According to DFT (PBEsol), tungstic oxide (WO<sub>3</sub>) [P4/nmm] has a C33 of 248.8 GPa, a C44 of 59.80 GPa, a Poisson's ratio from the Hill-averaged bulk and shear moduli of 0.272, a polycrystalline longitudinal elastic wave velocity v<sub>l</sub> of 6.836 km/s, a transverse elastic wave velocity in the polycrystal of 3.826 km/s and a Debye temperature derived from elastic moduli of 526.8 K. When WO3 (phase not stated) is measured, the Debye temperature is 380 K (1 to 55 K, calorimetric, heat capacity).
At the vdW-DF2 level, B<sub>2</sub>NP [P-6m2] shows a C33 of 36.66 GPa, a C44 of 5.62 GPa and a Poisson's ratio from the Hill-averaged bulk and shear moduli of 0.313.
At the DFT (PBE) level, ZrCuAl<sub>2</sub> [P4/nmm] shows a C33 of 154.0 GPa, a C44 of 56.87 GPa, a Poisson's ratio from the Hill-averaged bulk and shear moduli of 0.250, a polycrystalline longitudinal elastic wave velocity v<sub>l</sub> of 5.970 km/s, a transverse elastic wave velocity in the polycrystal of 3.448 km/s and a Debye temperature derived from elastic moduli of 444.7 K.
According to DFT (PBEsol), B<sub>4</sub>N<sub>3</sub>P [P3m1] has a C33 of 777.1 GPa and a C44 of 232.6 GPa.
At the DFT (PBE) level, C<sub>7</sub>Si [P3m1] shows a C33 of 972.4 GPa, a C44 of 285.3 GPa, a Poisson's ratio from the Hill-averaged bulk and shear moduli of 0.124, an empirically predicted hardness H<sub>V</sub> of 50.43 GPa, a polycrystalline longitudinal elastic wave velocity v<sub>l</sub> of 15.16 km/s and a transverse elastic wave velocity in the polycrystal of 9.930 km/s.
According to r2SCAN meta-GGA, GeSi3 [P3m1] has a C33 of 216.8 GPa, a C44 of 52.19 GPa, a Poisson's ratio from the Hill-averaged bulk and shear moduli of 0.208, an empirically predicted hardness H<sub>V</sub> of 9.980 GPa, a polycrystalline longitudinal elastic wave velocity v<sub>l</sub> of 7.546 km/s and a transverse elastic wave velocity in the polycrystal of 4.582 km/s.
At the r2SCAN meta-GGA level, Y<sub>3</sub>AlN<sub>4</sub> [R-3m] shows a C33 of 377.7 GPa, a C44 of 111.4 GPa, a Poisson's ratio from the Hill-averaged bulk and shear moduli of 0.278, a polycrystalline longitudinal elastic wave velocity v<sub>l</sub> of 7.435 km/s, a transverse elastic wave velocity in the polycrystal of 4.120 km/s and a Debye temperature derived from elastic moduli of 580.4 K.
At the DFT (PBEsol) level, HgZnS2 [P63mc] shows a C33 of 123.3 GPa, a C44 of 20.82 GPa, a Poisson's ratio from the Hill-averaged bulk and shear moduli of 0.348, a polycrystalline longitudinal elastic wave velocity v<sub>l</sub> of 3.954 km/s, a transverse elastic wave velocity in the polycrystal of 1.909 km/s and a Debye temperature derived from elastic moduli of 227.7 K.